DFT results

The etch step *Ga + *OH + HF(g) + HF(g) → *Ga-F + HF(g) + H2O(g) (HF turning OH into H2O, with a second HF as the proton's relay) on hydroxylated β-Ga2O3(010), with 5.8 terminal OH and 5.8 bridging OH per nm² (1.37 nm² cell) was studied in r²SCAN+rVV10 (remark: the saddle covers only a later part of the step), where its Ga-F distance at the transition state (a bond that the reaction forms) equals 3.15 Å, its F-H distance at the transition state (a bond that the reaction forms) equals 1.51 Å, its O-H distance at the transition state (a bond that the reaction forms) equals 1.03 Å, its F···H distance in the TS, shorter of the two bonds that break equals 0.97 Å, its F-H distance at the TS (longer of the two bonds cleaved) equals 1.52 Å and its scissile O–Ga bond length in the transition structure equals 2.03 Å.